Computed values

Within LAK on r2SCAN geometries, a Zn atom (bonded to 4 O; 3.24 Å from the defect) at an O vacancy holding one H (charge -1; as H on metal; the missing O was bonded to 3 In and 1 Ga; nearest metals Ga at 1.5 Å, Zn at 1.9 Å, Ga at 2.2 Å, Zn at 3.2 Å and Ga at 3.3 Å) in amorphous InGaZnO4 (remark: such values missed their lab check; a learned potential made the glass; metals trap two of the electrons, and in HSE06 such forms are almost never as stable as charge +1) is found to have a ⁶⁷Zn quadrupole coupling constant (C_Q) of 31.2 MHz.